Calculated properties

formula & symmetry & case & method & remark & result \\
\hline
trigonal Pt₉NiMn₂ & No. 164 & +0.8% biaxial strain in the (0001) plane & HSE06 hybrid DFT & doubtful & volume 15.0 Å^3/atom \\
rhombohedral Al₅PAs₄ & No. 160 & - & PET-OMAD-S+D3(BJ) (machine-learned potential) & - & volume 21.8 Å^3/atom \\
tetragonal AcAgPH & No. 129 & - & r2SCAN meta-GGA & - & theoretical minimum direct band gap 0.385 eV \\
SrCaNCl & P-3m1 & - & DFT-LDA & - & theoretical band gap 1.93 eV \\
tetragonal AgIrTi₄ & No. 123 & at 2 GPa & r2SCAN meta-GGA & - & volume 16.1 Å^3/atom \\
orthorhombic In₂Ca₂I₅Cl & No. 38 & - & r2SCAN meta-GGA & - & mean bond length at the I site for 2-fold coordination 3.146 Å \\
orthorhombic Ni₈V₃Nb & No. 71 & -0.5% biaxial strain in the (001) plane & r2SCAN meta-GGA & - & lattice parameter a 4.262 Å; lattice constant b 7.623 Å; unit cell dimension c 8.604 Å; ρ 8.498 g/cm^3; mean nearest-neighbour distance 2.446 Å; minimum first-shell distance around Nb 2.480 Å \\
triclinic AlInAg₂S₂Se₂ & No. 1 & - & MACE-MPA-0 (machine-learned potential) & - & isotropic shear modulus μ (Hill approximation) 15.46 GPa; VRH-averaged elastic modulus E 41.97 GPa; ν (Hill average) 0.358; aggregate compressional wave velocity VP 3.832 km/s; polycrystalline transverse sound velocity 1.804 km/s; Debye temperature ΘD from the average sound velocity 205.8 K \\
orthorhombic IrTi & No. 65 & -1.5% biaxial strain in the (001) plane & r2SCAN meta-GGA & - & largest Ir–ligand distance in the first coordination shell 3.046 Å; out-of-plane strain ε⊥ for the (001) orientation 1.026 % \\
tetragonal Mg₄K₂Cs₂SbP₃ & No. 107 & on the lattice of Cs2K2Mg4SbAs3 & r2SCAN meta-GGA & - & theoretical minimum direct band gap 1.608 eV \\
tetragonal Cu₂Au₄Sc₂B & No. 139 & - & HSE06 hybrid DFT & - & ΔHf -0.26 eV/atom \\
hexagonal Sn₃Al₂Ba & No. 191 & - & r2SCAN meta-GGA & - & ΔHf -0.11 eV/atom \\
rhombohedral In₂Rh₃S₂ & No. 166 & - & HSE06 hybrid DFT & - & DOS near EF (about ±0.2 eV) 0.329 states/eV per atom \\
trigonal Al₂In₄P₃Sb₃ & No. 156 & +1.6% uniaxial strain along [11-20] & r2SCAN meta-GGA & without LO-TO splitting & highest phonon wavenumber at q = 0 (without LO–TO splitting) 424 1/cm \\
MnP-type ZrTe & No. 62 & - & SevenNet-l3i5 (machine-learned potential) & - & ΔHf -0.88 eV/atom \\
monoclinic Pd₂K₄Te₃Se & No. 8 & - & DFT (PBEsol) & - & bulk modulus 25 GPa \\
monoclinic Y₄Si₃GeO₁₄ & No. 6 & - & DFT (PBEsol) & - & isotropic shear modulus μ (Hill approximation) 57.69 GPa; VRH-averaged elastic modulus E 146.7 GPa; highest Γ-point phonon frequency of the simulation cell 1004 1/cm; ΔE_mix vs. P21/m Y₂Si₂O₇ and P21/m Y₂Ge₂O₇ 3.394 meV atom⁻¹; ν (Hill average) 0.271; aggregate compressional wave velocity VP 6.544 km/s \\
monoclinic CdAg₂GeTeSe₃ & No. 8 & - & PBE0 & - & theoretical band gap 1.33 eV \\
trigonal Hg₂CdSTe₂ & No. 156 & on the lattice of MgHg2STe2 & HSE06 hybrid DFT & - & theoretical band gap 0.19 eV \\
trigonal BeCaAsH & No. 156 & - & PBEsol+D3(BJ) & - & theoretical minimum direct band gap 1.830 eV \\
rhombohedral CdMg₆O₇ & No. 166 & - & DFT (PBEsol) & - & ΔHf -2.55 eV/atom \\
Eu2Ag2Al & Immm & - & HSE06 hybrid DFT & - & volume 26.9 Å^3/atom \\
cubic AlTi₃C & No. 221 & +2.4% biaxial strain in the (001) plane, other dimensions held & HSE03 & - & DOS near EF (about ±0.2 eV) 0.531 states/eV per atom; E(ε) − E(0) 20.77 meV atom⁻¹; mean in-plane stress σ∥ (positive = tensile) 9.028 GPa \\
tetragonal GaAgZn₂Ba & No. 107 & - & HSEsol & - & volume 22.2 Å^3/atom \\